First-principles data

Within G0W0@ωB97X-D3(BJ)//ωB97X-D3(BJ), gaseous Ta(vinyl)Cl4 (name: tetrachloro(vinyl)tantalum) (remark: not checked against measurements) is found to have a binding energy of occupied level 13, counted from the highest, with levels of like energy grouped of 16.3 eV, a binding energy of occupied level 14, counted from the highest, with levels of like energy grouped of 19.4 eV, a binding energy of occupied level 15, counted from the highest, with levels of like energy grouped of 24.6 eV, a binding energy of occupied level 16, counted from the highest, with levels of like energy grouped of 24.7 eV, a binding energy of occupied level 17, counted from the highest, with levels of like energy grouped of 25.0 eV and a binding energy of occupied level 18, counted from the highest, with levels of like energy grouped of 25.5 eV.
The N(O)–Si(Hf) complex in ordered Hf0.5Zr0.5O2 (space group No. 7) (polar orthorhombic phase, alternating Hf and Zr (001) planes, +3 charge state, 3-fold coordinated O site, C1 symmetry) was studied in RPBE at r²SCAN's lattice, where its mean separation of the defect's nitrogen atom from 2 neighbouring oxygen atoms equals 1.470 angstrom and its mean separation of the defect's silicon atom from 2 neighbouring oxygen atoms equals 1.722 angstrom.
A Zn atom (bonded to 4 O at 1.89 to 2.14 Å) in amorphous In-Ga-Zn-O (In:Ga:Zn = 2:3:1) (defect-free, melt-quenched sample 4) was studied in HSE06 on r²SCAN geometries (remark: such values missed their lab check; a learned potential made the glass), where its QCC C_Q for Zn-67 equals 35.8 MHz.
Within r²SCAN ΔSCF on r²SCAN+rVV10 geometries, a C atom (in C5H7O2; bonded to H and 2 C) of reacted acetylacetone (enol) (split into C5H7O2 (on Al) and H (on O)) on clean α-Al2O3(1-102) surface (adsorbate coverage of 0.82 per nm²) (remark: other products may be lower) is found to have a C 1s core-level binding energy (CLBE, from the surface's pre-adsorption vacuum level, aligned to one measured peak) of 289.58 eV.
Within r²SCAN molecular dynamics, the P primary knock-on atom (PKA) in cubic InP (space group No. 216) (single 17.2 eV recoil event in a 144-atom cell at 0 K, 4-fold In coordination, launched ~3° from [110] and 33° from the vector to a bonded neighbour, initial line of flight passing 0.2 Å from the P atom 4.2 Å ahead) is found to have a PE at 38.76 fs, referenced to the perfect lattice of 8.06 eV, a PE at 57.2 fs, referenced to the perfect lattice of 9.58 eV, a PE at 86.97 fs, referenced to the perfect lattice of 10.36 eV, a PE at 131.93 fs, referenced to the perfect lattice of 11.83 eV, a PE at 194.4 fs, referenced to the perfect lattice of 12.91 eV and a PE at 293.54 fs, referenced to the perfect lattice of 11.89 eV.
one Sc atom on suspended single-layer 1H-WS2 with a pair of neighbouring V_S in the upper face (adatom binding site reached from the lower side) was studied in r²SCAN+rVV10 (remark: this method missed its lab check), where its z coordinate relative to the sheet's mid-plane equals -2.92 angstrom.
A C atom (bonded to H and 2 C, and to Ta of the surface; C-C 1.39 to 1.52 Å, C-surface Ta 2.47 Å) of intact adsorbed Ru(EtCp)2 on distorted form of the adsorbate-free c-TaN(100) surface (adsorbate coverage of 0.65 per nm²) was studied in RPBE ΔSCF on r²SCAN+rVV10 geometries (remark: not checked against measurements; the thin slab distorts; the surface is metastable, as it has a lower form; a lower magnetic state wasn't used; partly dissociated, with a bond stretched by over 18%; the slab is probably too thin, so it may be 0.4 eV off; a bond of the surface opens), where its carbon 1s core-electron binding energy plus the adsorbate-free surface's work function, relative to C bonded to H, 2 C and Ru in gas-phase bis(ethylcyclopentadienyl)ruthenium(II) (1.43, 1.43 and 2.18 Å from its heavy neighbours) equals -2.54 eV.
The I(P) defect in GaP was studied in DD-RSH-CAM, where its d_min(I–Ga), q = +1 equals 2.74 angstrom, its I displacement from the ideal lattice site, charge state +1 equals 0.22 angstrom, its d_min(I–Ga), q = 0 equals 2.74 angstrom and its I displacement from the ideal lattice site, charge state 0 equals 0.34 angstrom.